Computed values

Crystal  System  Method  Remark  Result
O dangling bond (backed by two Hf) with F in place of the O near the interface of amorphous HfO2 on monolayer WSe2  in the amorphous HfO<sub>2</sub>, 1.0 Å away from interface 2  r²SCAN+rVV10  one site in one model; not checked against measurements  passivation reaction energy (negative if exothermic) exchanging atoms with F2 molecules and O2 molecules (Fermi level at mid-gap of monolayer WSe2) -1.37 eV
O dangling bond (backed by two Hf) with F in place of the O near the interface of amorphous HfO2 on monolayer WS2  in the amorphous HfO<sub>2</sub>, 1.2 Å away from interface 1  r²SCAN+rVV10  one site in one model; not checked against measurements  passivation reaction energy (negative if exothermic) exchanging atoms with F2 molecules and O2 molecules (Fermi level at mid-gap of monolayer WS2) -1.90 eV